Calculated properties

r²SCAN+SOC run on BaAl2Si2 [I4/mmm] (remark: The undoped crystal's own electrons and holes change the coefficient by 10 μV/K or more up to 10²¹ per cm³ at 300 K, up to 10²¹ at 600 K and up to 10²¹ at 900 K, and the second set's often at heavier doping and lower temperature too. Those values hang on the overlap, and on giving electrons and holes the same relaxation time. r2SCAN can close a real gap. HSE06 gives these bands no gap) finished: intrinsic Seebeck coefficient at 300 K with DOS scattering = -20 uV/K, intrinsic Seebeck coefficient at 600 K with DOS scattering = -32 uV/K, intrinsic Seebeck coefficient at 900 K with DOS scattering = -42 uV/K
r²SCAN+SOC run on CuInP2Se6 (CIPSe) [P-31c] (remark: The undoped crystal's own electrons and holes change the coefficient by 10 μV/K or more up to 10¹⁹ per cm³ at 600 K and up to 10²⁰ at 900 K, and the second set's often at heavier doping and lower temperature too. Those values, of which some even have their sign reversed, hang on the gap, and on giving electrons and holes the same relaxation time. r2SCAN usually makes a gap too narrow. HSE06 gives these bands a gap of 1.22 eV) finished: intrinsic Seebeck coefficient at 300 K with DOS scattering = -844 uV/K, intrinsic Seebeck coefficient at 600 K with DOS scattering = -382 uV/K, intrinsic Seebeck coefficient at 900 K with DOS scattering = -232 uV/K
r²SCAN+SOC run on Hf2TiPd4As4 [Pm] (remark: The undoped crystal's own electrons and holes change the coefficient by 10 μV/K or more up to 10²⁰ per cm³ at 300 K, up to 10²¹ at 600 K and up to 10²¹ at 900 K, and the second set's often at heavier doping and lower temperature too. Those values hang on the overlap, and on giving electrons and holes the same relaxation time. r2SCAN can close a real gap. HSE06 gives these bands no gap) finished: intrinsic Seebeck coefficient at 300 K with DOS scattering = 18 uV/K, intrinsic Seebeck coefficient at 600 K with DOS scattering = 26 uV/K, intrinsic Seebeck coefficient at 900 K with DOS scattering = 33 uV/K
r²SCAN+SOC run on AsMg2P3Sn2 [C2] finished: intrinsic Seebeck coefficient at 900 K with DOS scattering = -857 uV/K
HSE06+SOC run on InP3 (indium triphosphide) [R-3m] finished: intrinsic Seebeck coefficient at 300 K with DOS scattering = -25 uV/K, intrinsic Seebeck coefficient at 600 K with DOS scattering = -55 uV/K, intrinsic Seebeck coefficient at 900 K with DOS scattering = -73 uV/K
HSE06+SOC run on La4N2Se2S [C2/m] finished: intrinsic Seebeck coefficient at 900 K with DOS scattering = 206 uV/K
HSE06+SOC run on P6Sn2Sr5 [Pbam] finished: intrinsic Seebeck coefficient at 600 K with DOS scattering = -808 uV/K, intrinsic Seebeck coefficient at 900 K with DOS scattering = -539 uV/K
r²SCAN+SOC run on antiperovskite AlCEr3 (remark: The undoped crystal's own electrons and holes change the coefficient by 10 μV/K or more up to 10²⁰ per cm³ at 300 K, up to 10²¹ at 600 K and up to 10²¹ at 900 K, and the second set's often at heavier doping and lower temperature too. Those values, of which some even have their sign reversed, hang on the overlap, and on giving electrons and holes the same relaxation time. r2SCAN can close a real gap. In the DFT code and without spin-orbit coupling, HSE06 gives these bands no gap) finished: intrinsic Seebeck coefficient at 300 K with DOS scattering = 3 uV/K, intrinsic Seebeck coefficient at 600 K with DOS scattering = -16 uV/K, intrinsic Seebeck coefficient at 900 K with DOS scattering = -34 uV/K